DFT results

With HSE06 hybrid DFT, we obtain for V_O near the interface of orthorhombic HfO2 with its (100) face on amorphous SiO2 (depth 5.7 Å in o-HfO2 (from interface 2), 3-fold Hf-coordinated site) (remark: one site in one model) a total spin magnetization in charge state 0 of 0.00 μB and a minimum Hf–Hf distance across the vacancy (q = 0) of 3.40 Å.

Calculations on V_O–H complex near the a-La2O3/a-SiO2 interface (in the amorphous SiO2, 0.3 Å away from interface 1) with HSE06 hybrid DFT (remark: one site in one model) yield a total spin magnetization in charge state 0 of 1 μB, a shortest bond length of the H atom, to Si, charge state 0 of 1.495 Å, an IAO partial charge on H (charge state 0) of -0.24 e and a Hirshfeld spin moment of the La atom carrying the most spin, charge state 0 of 0.31 μB.

With HSE06 hybrid DFT, we obtain for an N dangling bond (backed by two Si) with added H near the interface of Si3N4 on Si(001) (3.3 Å into the amorphous Si3N4 from interface 2) (remark: one site in one model) a total spin magnetization in charge state 0 of 0.00 μB.

With HSE06 hybrid DFT, we obtain for a near-interface V_As in a pseudomorphic In0.5Al0.5As/In0.5Ga0.5As(001) heterostructure (d_int = 8.1 Å in In0.5Al0.5As (interface #2), 1NN shell: 2 Al, 2 In) (remark: one site in one model; the defect moves or rebonds away from this site) a total spin magnetization in charge state -3 of 0.00 μB and a minimum Al-In distance across the vacancy (q = -3) of 2.67 Å.

With HSE06 hybrid DFT, we obtain for a near-interface carbon interstitial in SiO2/4H-SiC(11-20) (2.5 Å from interface 2 in the amorphous SiO2 layer, with 2 O and 1 Si nearest neighbors at charge +2 versus 2 O and 1 Si at charge -2) (remark: one site in one model) a total spin magnetization in charge state 0 of 0.00 μB, a shortest bond length of the C atom, to O, charge state 0 of 1.190 Å and an IAO partial charge on C (charge state 0) of 0.28 e.

With HSE06 hybrid DFT, we obtain for a near-interface Ga dangling bond (three N neighbours) with an extra F, Si3N4 on polar-face Al0.25Ga0.75N (in Al0.25Ga0.75N, 0.6 Å from the metal-polar Al0.25Ga0.75N(0001)/Si3N4 interface (no. 1)) (remark: one site in one model; the passivant also bonds to other atoms) a total spin magnetization in charge state +1 of 1 μB, a shortest bond length of the F atom, to Si, charge state +1 of 1.748 Å, an IAO partial charge on F (charge state +1) of -0.48 e and a Hirshfeld spin moment of the N atom carrying the most spin, charge state +1 of 0.45 μB.

Calculations on a near-interface carbon interstitial in Al2O3/4H-SiC(0001) (1.1 Å inside the a-Al2O3 layer, measured from interface 1 with the Si-face (0001) of 4H-SiC, charge +2: bonded to 1 Al + 2 O, charge -2: bonded to 3 Al + 1 O) with HSE06 hybrid DFT (remark: one site in one model) yield a total spin magnetization in charge state +1 of 1 μB, a shortest bond length of the C atom, to O, charge state +1 of 1.169 Å, an IAO partial charge on C (charge state +1) of 0.05 e and a Hirshfeld spin moment of the C atom carrying the most spin, charge state +1 of 0.35 μB.

Calculations on As substituting for Ga near the interface of HfO2 on GaAs(110) (interface 2 (HfO2 at the lower (110) face of GaAs), 1.1 Å into GaAs, bonded to 3 As + 1 O) with HSE06 hybrid DFT (remark: one site in one model) yield a total spin magnetization in charge state +1 of 1 μB, a shortest bond length of the As atom, to As, charge state +1 of 2.428 Å, an IAO partial charge on As (charge state +1) of 0.34 e and a Hirshfeld spin moment of the As atom carrying the most spin, charge state +1 of 0.38 μB.

Calculations on Ga_Al point defect close to the interface of amorphous Al2O3 on amorphous InGa3Zn2O8 (interface 1, depth 5.1 Å into a-Al2O3, 6 oxygen neighbors) with HSE06 hybrid DFT (remark: one site in one model) yield a total spin magnetization in charge state 0 of 0.00 μB, a shortest bond length of the Ga atom, to O, charge state 0 of 1.840 Å and an IAO partial charge on Ga (charge state 0) of 1.15 e.

With HSE06 hybrid DFT, we obtain for an O vacancy with 2 N in place of 2 O beside it near the interface of Al2O3 on Si(001) (d = 0.2 Å from interface 1 (upper Si(001)/a-Al2O3 interface) into amorphous Al2O3) (remark: one site in one model) a total spin magnetization in charge state -2 of 0.00 μB.

With HSE06 hybrid DFT, we obtain for V_Ge near the interface of HfO2-capped SiO2 on Si0.75Ge0.25(001) strained to Si (interface 4 (SiO2 at the lower (001) face of Si0.75Ge0.25), 3.1 Å into Si0.75Ge0.25, bonded to 2 Ge + 2 Si) (remark: one site in one model) a total spin magnetization in charge state 0 of 0.00 μB and a minimum Si-Ge distance across the vacancy (q = 0) of 2.71 Å.

With HSE06 hybrid DFT, we obtain for an O vacancy near the interface of amorphous Al2O3 on cubic bixbyite In2O3(001) (interface 1, depth 4.0 Å into a-Al2O3, 3 aluminum neighbors) (remark: one site in one model) a total spin magnetization in charge state 0 of 0.00 μB and a minimum Al–Al distance across the vacancy (q = 0) of 2.79 Å.